Simulation summary

Q: What does r2SCAN + SOC give for conduction electrons in β-beryllium oxide?
A: The highest power factor over relaxation time (300 K) is 3.2 ×10¹⁰ W/(m K² s), the highest power factor over relaxation time (600 K) is 8.7 ×10¹⁰ W/(m K² s) and the highest power factor over relaxation time (900 K) is 16 ×10¹⁰ W/(m K² s).

Q: What does r2SCAN + SOC give for holes in the valence band of LaAsS in Pnma (remark: The undoped crystal's own electrons and holes change the coefficient by 10 μV/K or more up to 10¹⁸ per cm³ at 300 K, up to 10¹⁹ at 600 K and up to 10²⁰ at 900 K, and the second set's often at heavier doping and lower temperature too. Those values, of which some even have their sign reversed, hang on the gap, and on giving electrons and holes the same relaxation time. r2SCAN usually makes a gap too narrow. HSE06 gives these bands a gap of 0.11 eV)?
A: The highest power factor over relaxation time (with a coefficient of at least 100 microvolt per K, 600 K) is 11 ×10¹⁰ W/(m K² s).

Q: What does DFT-r2SCAN give for Ag2MgSiS4 in I-42m?
A: The energy above hull is 29 meV/atom, the cohesive energy is 3.75 eV/atom and the density is 3.80 g/cm³.

Q: What does DFT-r2SCAN give for Mg15ZnO16 in P4/mmm (at 600 K)?
A: The lattice thermal conductivity (a) is 12 W/(m K), the lattice thermal conductivity (b) is 12 W/(m K) and the lattice thermal conductivity (c) is 14 W/(m K).

Task: estimate the DFT-r2SCAN result for La3Ga5O12 (lanthanum gallium garnet) in Ia-3d.
Answer: mean electronic permittivity 3.99

Task: estimate the DFT-r2SCAN result for Ti3O3N2 in Cm (remark: signs depend on the cell's orientation).
Answer: second-harmonic coefficient (d13) 13.5 pm/V, second-harmonic coefficient (d32) -11.9 pm/V, second-harmonic coefficient (d12) -10.5 pm/V, second-harmonic coefficient (d33) 2.91 pm/V, second-harmonic coefficient (d31) -1.41 pm/V and second-harmonic coefficient (d11) -1.30 pm/V

Q: What does r2SCAN+U and HSE06 give for MnCrNbO6 in P42nm?
A: The static dielectric constant is 24.4.

Q: What does DFT-r2SCAN give for La2Cu2O2SeS in P4mm?
A: The electron Frohlich coupling is 1.61, the electron polaron binding is 63 meV, the electron polaron mass is 0.88 m_e, the hole Frohlich coupling is 1.97, the hole polaron binding is 77 meV and the hole polaron mass is 1.5 m_e.

Q: What does HSE06 + SOC give for CuInZrSe2S in Cmcm?
A: The undoped conductivity over relaxation time (a, 600 K) is 0.0036 ×10¹⁸ per Ω m s, the undoped conductivity over relaxation time (a, 900 K) is 0.10 ×10¹⁸ per Ω m s, the undoped conductivity over relaxation time (b, 600 K) is 0.0025 ×10¹⁸ per Ω m s, the undoped conductivity over relaxation time (b, 900 K) is 0.062 ×10¹⁸ per Ω m s, the undoped conductivity over relaxation time (c, 600 K) is 0.0019 ×10¹⁸ per Ω m s and the undoped conductivity over relaxation time (c, 900 K) is 0.051 ×10¹⁸ per Ω m s.

Task: estimate the DFT-r2SCAN result for SmSbO4 (samarium orthoantimonate) in P21/c.
Answer: formation energy -2.59 eV per atom

Task: estimate the DFT-r2SCAN result for Y2(CN2)3 (yttrium carbodiimide) in C2/m.
Answer: highest polar longitudinal frequency 2262 cm-1

Q: What does DFT-r2SCAN give for SrZn2Ti2O7 in Imm2?
A: The rms displacement along one axis at 298 K (Sr) is 0.087 Å, the rms displacement along one axis at 298 K (Zn) is 0.091 Å, the rms displacement along one axis at 298 K (Ti) is 0.073 Å and the rms displacement along one axis at 298 K (O) is 0.093 Å.

Q: What does r2SCAN+U and HSE06 give for TiV3O8 in Cc?
A: The electronic permittivity is 5.33, the ionic permittivity is 13.1, the refractive index is 2.31, the birefringence is 0.094, the reflectance below the gap is 0.156 and the electronic polarisability is 19.6 Å³ per formula unit.

Task: estimate the DFT-r2SCAN result for V2CAs in P63/mmc.
Answer: percent change of axes for 1 percent of volume (a) 0.36 and percent change of axes for 1 percent of volume (c) 0.29

Task: estimate the DFT-r2SCAN result for breyite (CaSiO3) in P-1.
Answer: highest mode slope 6.6 cm-1/GPa, highest mode Gruneisen parameter 0.50, least Gruneisen parameter of modes from 50 cm-1 0.1 and bulk modulus 80 GPa
When CaSiO3 (cubic perovskite, Pm-3m) is measured, the bulk modulus is 236 GPa (300 K, isothermal, compression).

Task: estimate the DFT-r2SCAN result for Lu2TiO5 in Pnma.
Answer: electronic permittivity 4.68, ionic permittivity 23.9, refractive index 2.16, birefringence 0.130, reflectance below the gap 0.135 and electronic polarisability 12.9 Å³ per formula unit